Simulation summary

[rev-vdW-DF2 with HSE06 band edges] hexagonal CdSe, Cu interstitial defect, with the pure elements as reservoirs (remark: a lower state may be missing; not checked against measurements): ΔH_f (E_F = E_VBM + E_g/2) = 0.67 eV, favoured charge state with the Fermi energy at the middle of the band gap = 1 e
[rev-vdW-DF2//r2SCAN+rVV10] RuCp2 adsorbed on 4H-SiC(0001), with one H on each top Si atom, coverage 1.02 per nm², intact (remark: not checked against measurements): adsorption energy, negative when adsorption is favourable = -0.35 eV
[transition-state theory on rev-vdW-DF2//r2SCAN+rVV10] amorphous Al2O3 with 7.2 OH per nm², reaction TiCl4 → TiCl3* + Cl*, 1.11 nm² cell, gas at 10 Pa (remark: this method missed its lab check on sticking probabilities; an unconfirmed saddle; one patch of a glass that a learned potential made; other bonds change too; the saddle may be that of another motion; the slab has a lower form; with estimated vibrations): log10 of the rate constant from the adsorbed state in s⁻¹ at 250 °C = 8.8
[harmonic transition-state theory on r2SCAN+rVV10//rev-vdW-DF2] the reaction CCHCHCCCHC* → CHCHCCCHC* + C* on Ir(211) (remark: the same calculation in rev-vdW-DF2 missed its lab check on barriers): log10 of the rate constant of the forward reaction in s⁻¹ at 200 °C = 1.5, log10 of the rate constant of the forward reaction in s⁻¹ at 300 °C = 3.5, log10 of the rate constant of the forward reaction in s⁻¹ at 400 °C = 4.9, log10 of the reverse rate coefficient in s⁻¹ per surface site at 300 °C, for unit coverages of the reacting species = -2.0